* one Ar atom on free-standing monolayer 1H-MoS2 with a vacancy of one Mo and three of its S neighbours (cut from the upper face), at the transition state for permeation: rev-vdW-DF2 on r2SCAN+rVV10 geometries (remark: the defect has reconstructed, with an atom moved to another site) magnitude of the largest atomic moment opposing the main one, in its PAW sphere 0.08 Bohr magnetons, largest local magnetic moment (magnitude, within the PAW sphere) 0.08 Bohr magnetons
* graphene (free-standing) with a six-atom, single-ring vacancy, plus one N atom, in the landing configuration: HSE06-D3(BJ) on r2SCAN+rVV10 geometries magnitude of the largest atomic moment opposing the main one, in its PAW sphere 0.58 Bohr magnetons, largest local magnetic moment (magnitude, within the PAW sphere) 0.58 Bohr magnetons
* one CO molecule on free-standing graphene with a six-atom pore (one ring), noncovalently adsorbed: rev-vdW-DF2 on r2SCAN+rVV10 geometries (remark: the molecule can also react with the sheet) magnitude of the largest atomic moment opposing the main one, in its PAW sphere 0.52 Bohr magnetons, largest local magnetic moment (magnitude, within the PAW sphere) 0.52 Bohr magnetons